First-principles data

crystal, space group, system, method, remark, result
HfMoWN3, Imm2, -, PBEsol+DMFT, -, calculated band gap 0.00 eV
Sn4S3Te, Amm2, -, DFT (r2SCAN), -, volume 27.2 Å³/atom
Co₂Sn₃ intermetallic, C2/m, -, DFT (LDA), -, calculated band gap 0.00 eV
HfS₂Se₄Sn₂, Cm, -, HSE06+D3, -, shortest distance from Sn to its first shell of neighbours 2.575 Å; longest distance from Sn to its first shell of neighbours 2.737 Å
palladium gold fluoride (PdAu₂F₅), C2/m, -, vdW-DF-cx, "doubtful: the average over energy may be far from the value at the Fermi level itself, and can even change the other way", density of states within about 0.2 eV of the Fermi level 0.366 states/eV per atom
LuN₂OTa, P2₁/c, on the lattice of LaTaN2O, DFT-PBEsol, -, mean electron effective mass 0.56 m_e
strontium vanadium oxide (SrV₃O₈), P2₁/m, -, HLE16, -, net magnetic moment 0.08 μB/atom
Pd3In2, P-3m1, -, DFT (r2SCAN), -, formation energy -0.43 eV/atom
Ag₂AlGaSTe₃, P1, -, MACE-MPA-0 (machine-learned potential), -, formation energy -0.40 eV/atom
ordered SnS₀.₅Se₀.₅, -, 2D sheet, PBE0@PBE, -, calculated band gap 1.84 eV
Ca2GeTe4, P21/m, -, DFT-PBEsol, -, formation energy -0.82 eV/atom
SnSi3O8, Immm, "-2.25% uniaxial strain along [100], other dimensions held", DFT-PBEsol, -, "hole mass (harmonic mean over directions) 1.329 m_e; energy relative to the unstrained cell 9.611 meV/atom; uniaxial stress, positive in tension -15.08 GPa"
MgZrNi2, P4/mmm, P4/mmm order with 33% unlike pairs, PET-OMat-S (machine-learned potential), -, energy relative to the Fm-3m order 43.98 meV/atom
lead cadmium tin selenide (Pb₂Cd₃SnSe₆), P3m1, -, MS-PBEl, -, formation energy -0.43 eV/atom
Ruddlesden-Popper Ba₂O₄Sn, -, +2% uniaxial strain along [110], TASK, -, onset of strong absorption (10 per μm) 5.405 eV; reflectance at 589 nm 9.327 %; refractive index at 589 nm 1.879; extinction coefficient at 589 nm 0.000; refractive index at 193 nm 2.246; extinction coefficient at 193 nm 0.324
CrPt₂Cd intermetallic, P4/mmm, on the lattice of CrPt2Ag, DFT-PBEsol, -, transverse speed of sound in a polycrystal 2.441 km/s; elastic Debye temperature 332.9 K